First-principles data

tetragonal InAu2Pd (P4/mmm, No. 123) | DFT-HSE06 | near-Fermi-level density of states (DOS, window half-width ≈ 0.4 eV): 0.333 states/eV per atom
trigonal In3AuNi2Y3 (P31m, No. 157) | DFT-HSE06 | near-Fermi-level density of states (DOS, window half-width ≈ 0.4 eV): 0.451 states/eV per atom
orthorhombic AlGa4Au3Y2 (C222, No. 21) | DFT-PBEsol | near-Fermi-level density of states (DOS, window half-width ≈ 0.4 eV): 0.370 states/eV per atom
tetragonal Zn4Cu3Au (P4/mmm, No. 123), substitutional In on the Zn site (In(Zn)), sublattice concentration 1/16 | HISS (remark: doubtful: it relaxed to a cell whose proportions differ from the given one's by over 8%) | near-Fermi-level density of states (DOS, window half-width ≈ 0.4 eV): 0.196 states/eV per atom
orthorhombic In8CoY2 (Cmmm, No. 65), substitutional Hf on the Y site (Hf(Y)), sublattice concentration 1/6 | DFT-r2SCAN | near-Fermi-level density of states (DOS, window half-width ≈ 0.4 eV): 0.387 states/eV per atom
monoclinic Nb5Ta6 (C2/m, No. 12) | vdW-DF3-opt2 | near-Fermi-level density of states (DOS, window half-width ≈ 0.4 eV): 1.374 states/eV per atom
hexagonal Rh6SrAs4 (P-6m2, No. 187), substitutional Si on the As site (Si(As)) (9-fold site), sublattice concentration 1/12 | rev-vdW-DF2 | near-Fermi-level density of states (DOS, window half-width ≈ 0.4 eV): 0.481 states/eV per atom
tetragonal CuNiRu2 (P4/mmm, No. 123), substitutional Fe on the Cu site (Fe(Cu)), sublattice concentration 1/9 | MS-B86bl | near-Fermi-level density of states (DOS, window half-width ≈ 0.4 eV): 1.143 states/eV per atom | spin polarization ratio near the Fermi energy: -0.37 % | maximum site-projected spin moment: 2.556 μ_B
hexagonal ordered LaNiSb0.5P0.5 (P-6m2, No. 187), substitutional Pt on the Ni site (Pt(Ni)) (next to 3 Sb), sublattice concentration 1/8 | DFT-HSE06 | near-Fermi-level density of states (DOS, window half-width ≈ 0.4 eV): 0.341 states/eV per atom
trigonal SnPtY (P31m, No. 157), substitutional Ta on the Y site (Ta(Y)), sublattice concentration 1/9 | HSE12 | near-Fermi-level density of states (DOS, window half-width ≈ 0.4 eV): 0.205 states/eV per atom
cubic ordered Ta0.5Nb0.5W (Fm-3m, No. 225), neutral vacancy on the Ta sublattice (V(Ta)), supercell of 32 atoms | r²SCAN+SOC | near-Fermi-level density of states (DOS, window half-width ≈ 0.4 eV): 0.738 states/eV per atom
rhombohedral Pt3Ti4 (R-3, No. 148), neutral vacancy on the Ti sublattice (V(Ti)) (site 2 of 3), supercell of 28 atoms | DFT-PBEsol | near-Fermi-level density of states (DOS, window half-width ≈ 0.4 eV): 0.977 states/eV per atom
fluorite-type CoSi2 (Fm-3m), Cd substituting for Co, 1 in 16 | optB86b-vdW | near-Fermi-level density of states (DOS, window half-width ≈ 0.4 eV): 0.328 states/eV per atom
cubic Co3FeN4 (P-43m, No. 215) | DFT (LDA) | near-Fermi-level density of states (DOS, window half-width ≈ 0.4 eV): 0.638 states/eV per atom
Ca3Hg2As2P2 (Cm) | DFT (LDA) | near-Fermi-level density of states (DOS, window half-width ≈ 0.4 eV): 0.122 states/eV per atom
rhombohedral GaAgAu2Sc4 (R-3m, No. 166) | rev-vdW-DF2 | near-Fermi-level density of states (DOS, window half-width ≈ 0.4 eV): 0.890 states/eV per atom
tetragonal Cu5Pd2Rh (I4/mmm, No. 139) | vdW-DF3-opt1 | near-Fermi-level density of states (DOS, window half-width ≈ 0.4 eV): 0.931 states/eV per atom
triclinic Ga2In4N5As (P1, No. 1), neutral Ga antisite on the In site (Ga(In)) (site 1 of 4), supercell of 24 atoms | HISS | near-Fermi-level density of states (DOS, window half-width ≈ 0.4 eV): 0.051 states/eV per atom
monoclinic ordered Ba0.25Ca0.75Al2 (Cm, No. 8), neutral vacancy on the Al sublattice (V(Al)) (site 1 of 6), supercell of 36 atoms | DFT-HSE06 | near-Fermi-level density of states (DOS, window half-width ≈ 0.4 eV): 0.421 states/eV per atom
monoclinic Ag3AuMg (C2/c, No. 15), substitutional Al on the Mg site (Al(Mg)), sublattice concentration 1/6 | DFT-PBEsol | near-Fermi-level density of states (DOS, window half-width ≈ 0.4 eV): 0.278 states/eV per atom
orthorhombic Ti2NbHfO8 (Pmm2, No. 25) | DFT-HSE06 | near-Fermi-level density of states (DOS, window half-width ≈ 0.4 eV): 0.249 states/eV per atom
trigonal InPdHf (P31m, No. 157) | DFT (LDA) | near-Fermi-level density of states (DOS, window half-width ≈ 0.4 eV): 0.493 states/eV per atom
LaIrPdGa2 (P4/nmm), neutral Ga vacancy (5-fold site), 30-atom cell | DFT-HSE06 | near-Fermi-level density of states (DOS, window half-width ≈ 0.4 eV): 0.508 states/eV per atom
cubic InNb3 (Pm-3n, No. 223), substitutional Ag on the In site (Ag(In)), sublattice concentration 1/8 | vdW-DF3-opt2 | near-Fermi-level density of states (DOS, window half-width ≈ 0.4 eV): 1.303 states/eV per atom
cubic Zn2CuPd (Fm-3m, No. 225) | MS1 | near-Fermi-level density of states (DOS, window half-width ≈ 0.4 eV): 0.309 states/eV per atom
PtBiSe (P213), Pb substituting for Bi, 1 in 8 | vdW-DF-cx | near-Fermi-level density of states (DOS, window half-width ≈ 0.4 eV): 0.429 states/eV per atom
Ti6IrPd (Pm-3), Co substituting for Ir, 1 in 4 | DFT (LDA) | near-Fermi-level density of states (DOS, window half-width ≈ 0.4 eV): 1.422 states/eV per atom
triclinic ordered Sn0.2Ge0.6Si0.2 (P1, No. 1), neutral vacancy on the Ge sublattice (V(Ge)) (next to 1 Si and 3 Sn), supercell of 30 atoms | DFT-PBEsol | near-Fermi-level density of states (DOS, window half-width ≈ 0.4 eV): 0.205 states/eV per atom
triclinic Zn10Cu2Mg (P-1, No. 2), substitutional Co on the Cu site (Co(Cu)) (site 2 of 2), sublattice concentration 1/4 | DFT-HSE06 | near-Fermi-level density of states (DOS, window half-width ≈ 0.4 eV): 0.244 states/eV per atom
Mg2ZrPt3 (P4/mmm) | MS-B86bl | near-Fermi-level density of states (DOS, window half-width ≈ 0.4 eV): 0.476 states/eV per atom
trigonal Sn2In3RhSr3 (P31m, No. 157), neutral vacancy on the Sn sublattice (V(Sn)), supercell of 27 atoms | N12 (remark: doubtful: the average over energy may be far from the value at the Fermi level itself, and can even change the other way) | near-Fermi-level density of states (DOS, window half-width ≈ 0.4 eV): 0.581 states/eV per atom
monoclinic Co5Fe2 (C2/m, No. 12) | DFT-HSE06 | near-Fermi-level density of states (DOS, window half-width ≈ 0.4 eV): 0.365 states/eV per atom | spin polarization ratio near the Fermi energy: -42.26 % | maximum site-projected spin moment: 3.043 μ_B